Compound & Symmetry & Functional & Result & experimental value \\
\hline
gray antimony (Sb) & - & PBEsol & lattice parameter along the a axis 4.327 angstrom; c-axis length 11.05 angstrom; ρ 6.770 g/cm³; average nearest-neighbour interatomic distance 2.931 angstrom; shortest Sb–neighbor distance in the first coordination shell 2.931 angstrom; d$_{max}$ from Sb to its first coordination shell 3.296 angstrom & a = 4.307, c = 11.273 Å (rhombohedral, hexagonal axes), density 6.691 g/cm³ (trigonal, single crystal, 298 K) \\
cubic Ag$_{2}$O & Pn$\bar{3}$m & PET-OMat-S (machine-learned potential) & minimum optical phonon frequency ω$_{min}$ at the Γ point (imaginary modes negative) 29.06 1/cm & - \\